According to DD-RSH-CAM, the Al_Mg defect in MgNa₆S₄ in P6₃mc, hexagonal has a transition level above valence band (+1/0) of 4.79 eV and a transition level below conduction band (+1/0) of 0.07 eV.

At the r2SCAN with HSE06 band edges level, Cd on Ag's site in AgCuS in Cmcm shows a transition level above valence band (+1/0) of 0.74 eV, a transition level below conduction band (+1/0) of 0.28 eV, a transition level above valence band (0/-1) of 0.80 eV and a transition level below conduction band (0/-1) of 0.23 eV.

According to r2SCAN with HSE06 band edges, the Mg_Cu defect in CuErS₂ in Pnma, orthorhombic (remark: 4f levels left out) has a transition level above valence band (+1/0) of 2.61 eV and a transition level below conduction band (+1/0) of 0.05 eV.

According to r2SCAN with HSE06 band edges, the Hᵢ defect in wurtzite-stannite CdCu₂GeSe₄ has a transition level above valence band (+1/-1) of 0.78 eV and a transition level below conduction band (+1/-1) of 0.16 eV.